Simulation summary

amorphous SiOCN containing 11 atomic percent hydrogen (modeled as Si40O40N18C10H14), one NO molecule by rev-vdW-DF2 on r2SCAN+rVV10 geometries (remark: not checked against measurements; the glass is a bond-switching model; the search can miss sites where the gas takes an electron or reacts; in some cells the top is approximate, as no saddle converged, or the gas only turns or shifts at the saddle) => gas permeation barrier, taken as the maximum insertion energy along the easiest path through the glass with respect to the free gas (median of 5 supercells) 0.53 eV, energy barrier for diffusion along the easiest path through the glass (highest point minus lowest-energy site, median of 5 supercells) 0.90 eV
the reactant complex of the gas-phase oxygen transfer Ir(C2H4)Cp + N2O → IrO(C2H4)Cp + N2, singlet by PW6B95-D3(BJ)//ωB97X-D3(BJ) (remark: not checked against measurements) => ΔH_298 with respect to the isolated reactants -83.2 kJ mol⁻¹